Calculated properties

| Crystal | Case | Functional | Remark | Lowest-energy removal cost among the sites examined, any ligands taken off the surface [eV] |
|---|---|---|---|---|
| Si(100)-(2×1), with one H on each dimer atom, after adsorbing 3.4 HCl per nm² | removal of one surface atom as SiCl3(g), 1.18 nm² cell | r²SCAN+rVV10 | not checked against measurements; a rebuilt layer, which a real surface needn't reach; an upper bound | 2.96 |